First-principles data

r2SCAN+rVV10//rev-vdW-DF2 gives Ru(C2H5)(CO)2 adsorbed on Ru(10-15) (remark: the same calculation in rev-vdW-DF2 missed its lab check) an E<sub>form</sub> using solid Ru and CH<sub>4</sub>, H<sub>2</sub>O and H<sub>2</sub> gases as references of 2.64 eV.

optB88-vdW//rev-vdW-DF2 predicts that SiH3 adsorbed on Mo(321) (remark: the same calculation in rev-vdW-DF2 missed its lab check) has an energy of formation from SiH<sub>4</sub>(g) and H<sub>2</sub>(g) of -2.24 eV.